Calculated properties

At the rev-vdW-DF2//r2SCAN+rVV10 level, MoCl5 adsorbed on a full inhibitor layer of pyrrole (bound by pyrrole → C4H4N* + ½ H2; 4.7 per nm²) on clean W(110) (slab cell with a surface area of 1.48 nm²) (remark: not checked against measurements; the adsorbed precursor is ionized, so this holds only at about one per cell) shows an adsorption energy of the intact molecule, negative when bound of -1.91 eV. At the HSE06 on r2SCAN geometries level, an In atom (bonded to 6 O at 2.09 to 2.31 Å) in amorphous mixed oxide of indium, gallium and zinc in the atomic proportions 10:1:1 (quenched structure 1, no defects) (remark: such values missed their lab check, which had only other elements; a learned potential made the glass; the sign means little, as η is near 1) shows a C_Q(¹¹⁵In) of 62 MHz. At the r2SCAN on r2SCAN+rVV10 geometries level, the reaction Si-O + HBr → Si-Br + H-O of one molecule with one Si-O bond in amorphous organosilicate dielectric (SiCOH) averaging 0.67 methyl groups per silicon atom (simulated as Si27C18O45H54) (minimum from a search over such bonds) (remark: barely checked against measurements; the glass is a bond-switching model; probably about 0.2 eV too low, to judge by coupled cluster on molecules) shows an ETS (vs. free gas + empty glass) of 1.01 eV. At the ωB97X-D3(BJ) level, the product adduct in the gas-phase ligand-exchange reaction of Al(CH3)3 with BH3 to give AlH(CH3)2 and BH2CH3 (multiplicity = 1) shows an entropy minus the summed entropies of the isolated reactants, all at 1 bar and 298 K of -151.9 J/(mol K), a length of the additional Al-B bond between the two reactants of 2.19 Å, a Mayer bond order of the additional Al–B bond between the two reactants of 0.34, a length of the additional Al-H bond between the two reactants of 1.75 Å, a Mayer bond order of the additional Al–H bond between the two reactants of 0.43 and a net Hirshfeld charge on the first reactant moiety of 0.15 e.